Formula & Symmetry & System & Theory & Calculated direct band gap [eV] \\
\hline
B$_4$N$_3$P & Cm & (001)-plane biaxial strain: -1.5%, cell clamped out of plane & evGW0@r²SCAN & 2.086 \\